## aureolin (K3CoN6O12), neutral oxygen interstitial (O_i), 44-atom cell, chemical potentials of the pure elements
r2SCAN meta-GGA results
formation energy: 0.22 eV

## LaZnAl2Si (space group I4mm), neutral La vacancy, 25-atom cell, from the pure elements
HSE06 hybrid DFT results
remark: doubtful: it includes the strain energy of another functional's geometry
formation energy: 3.34 eV

## VFe2Ni (space group P4/mmm), neutral Ni vacancy, 32-atom cell, from the pure elements
MACE-MPA-0 (machine-learned potential) results
formation energy: 2.15 eV

## MnCr2GeSe6 (space group R3, #146), neutral chromium interstitial (Cr_i), 30-atom cell, chemical potentials of the pure elements
DFT (PBEsol) results
formation energy: -0.02 eV

## Ti5In2Sb (space group I4/mmm, #139), neutral titanium vacancy (VTi) (next to 4 Sb and 8 Ti), 32-atom cell, chemical potentials of the pure elements
DFT (PBEsol) results
formation energy: 1.71 eV

## Pb6SnS7 (space group Immm, #71), neutral tin-on-lead antisite defect (SnPb) (site 3 of 3), 28-atom cell, chemical potentials of the pure elements
OFR2 results
remark: doubtful: it includes the strain energy of another functional's geometry
formation energy: 0.52 eV

## Ti2Pd3Te8Se2 (space group P3m1), neutral Te vacancy (site 8 of 8), 45-atom cell, from the pure elements
MACE-MPA-0 (machine-learned potential) results
remark: doubtful: it includes the strain energy of another functional's geometry
formation energy: 1.33 eV

## Pb3Cd3S4Se2 (space group Cm), neutral Pb vacancy (site 1 of 3), 36-atom cell, from the pure elements
r²SCAN+SOC results
remark: doubtful: it includes the strain energy of another functional's geometry
formation energy: 2.18 eV

## Ac2SH4 (space group R-3m, #166), neutral hydrogen vacancy (VH) (11-fold site), 49-atom cell, chemical potentials of the pure elements
DFT (PBEsol) results
formation energy: 1.18 eV

## WMo3S2Te6 (space group Imm2, #44), neutral tellurium-on-molybdenum antisite defect (TeMo) (next to 6 Te), 24-atom cell, chemical potentials of the pure elements
r²SCAN+rVV10 results
formation energy: 3.47 eV

## Mg6In2Ga (space group P-62m), neutral C interstitial, 27-atom cell, from the pure elements
HSE06 hybrid DFT results
remark: doubtful: it includes the strain energy of another functional's geometry
formation energy: 2.37 eV

## Pd2CuSn (space group P4/mmm, #123), neutral copper vacancy (VCu), 32-atom cell, chemical potentials of the pure elements
HSE06 hybrid DFT results
remark: doubtful: it includes the strain energy of another functional's geometry
formation energy: 0.47 eV

## La5YSb6 (space group C2/m), neutral Cu interstitial, 36-atom cell, from the pure elements
vdW-DF3-opt2 results
remark: doubtful: it includes the strain energy of another functional's geometry
formation energy: 0.00 eV

## W2SSeTe2 (space group P3m1), neutral Se vacancy, 24-atom cell, from the pure elements
HSE06 hybrid DFT results
remark: doubtful: it includes the strain energy of another functional's geometry
formation energy: 3.44 eV

## YTa2Ni9 (space group R-3m, #166), neutral nickel vacancy (VNi) (10-fold site), 36-atom cell, chemical potentials of the pure elements
r2SCAN meta-GGA results
formation energy: 1.99 eV

## CaRu2P2 (space group I4/mmm), neutral C interstitial, 25-atom cell, from the pure elements
DFT-LDA results
remark: doubtful: it includes the strain energy of another functional's geometry
formation energy: 1.86 eV